crystal; symmetry; functional; near-Fermi-level density of states (DOS, window half-width ≈ 0.2 eV) [states/eV per atom]
HfTiSi2; Pmn21; GGA-PBEsol; 0.270